Simulation summary

rev-vdW-DF2 predicts that SiBr3N(CH3)2 on Si-terminated NbSi2(10-12) has a nearest surface Nb distance from adsorbate Br of 3.03 Å, a C–N bond distance in the adsorbate of 1.48 Å, a N–Si bond distance in the adsorbate of 1.75 Å and a maximum Si–Br bond distance in the adsorbate of 2.26 Å.